Simulation summary

HSE06-D3(BJ)//r2SCAN+rVV10 gives the etch step (*N)2(*NH)SiF + HCl(g) → (*N)2SiClF···*NH2 (HCl adding across the Si-N back bond (to *NH)) on β-Si3N4(0001) with 6.0 OH and 6.0 NH per nm² (1.50 nm² cell) (remark: one edge is a state of the slab's back; the surface is metastable, as it has a lower form) a calculated gap of the thin slab with its surface states (before the step) of 4.99 eV, a highest occupied level of the slab (before the step, relative to vacuum) of -7.22 eV, a lowest unoccupied level of the slab (before the step, relative to vacuum) of -2.22 eV and a calculated gap of the thin slab with its surface states (with the products adsorbed) of 5.00 eV.

HSE06-D3(BJ)//r2SCAN+rVV10 predicts that the etch step *AlBr2 + HBr(g) → *AlBr2-Br + H (on 1 N) (HBr splitting its H-Br bond; once the site has reacted with 2 HBr) on pristine AlN(10-10) (0.93 nm² cell) (remark: the reference surface relaxed to a lower form; the site starts with other ligands than the equation's) has a calculated gap of the thin slab with its surface states (before the step) of 3.98 eV, a highest occupied level of the slab (before the step, relative to vacuum) of -7.37 eV and a lowest unoccupied level of the slab (before the step, relative to vacuum) of -3.39 eV.

HSE06-D3(BJ)//r2SCAN+rVV10 predicts that the etch step (*Si)(*SiH)SiF2 + HF(g) + NH3(g) → (*SiH)SiF3 + *SiH + NH3(g) (HF breaking the Si-Si back bond, with NH3 as the proton's relay; once the site has reacted with 1 HF) on H-covered Si(110) with one adatom bound to each topmost Si (1.25 nm² cell) (remark: its k-points omit Γ, so the gap may be too wide) has a calculated gap of the thin slab with its surface states (before the step) of 2.49 eV, a highest occupied level of the slab (before the step, relative to vacuum) of -5.75 eV, a lowest unoccupied level of the slab (before the step, relative to vacuum) of -3.26 eV, a calculated gap of the thin slab with its surface states (after the step, with any gaseous product gone) of 2.55 eV, a highest occupied level of the slab (after the step, with any gaseous product gone, relative to vacuum) of -6.03 eV and a lowest unoccupied level of the slab (after the step, with any gaseous product gone, relative to vacuum) of -3.48 eV.

HSE06-D3(BJ)//r2SCAN+rVV10 predicts that the etch step (*O)2SiF2 + HF(g) + HF(g) → (*O)SiF3 + *OH + HF(g) (HF breaking the Si-O back bond, with a second HF as the proton's relay) on F-covered SiO$_2$(0001) (α-quartz, 9.7 F/nm²) (1.44 nm² cell) (remark: one edge is a state of the slab's back) has a calculated gap of the thin slab with its surface states (before the step) of 7.75 eV, a highest occupied level of the slab (before the step, relative to vacuum) of -10.33 eV, a lowest unoccupied level of the slab (before the step, relative to vacuum) of -2.58 eV, a calculated gap of the thin slab with its surface states (after the step, with any gaseous product gone) of 7.74 eV, a highest occupied level of the slab (after the step, with any gaseous product gone, relative to vacuum) of -10.37 eV and a lowest unoccupied level of the slab (after the step, with any gaseous product gone, relative to vacuum) of -2.63 eV.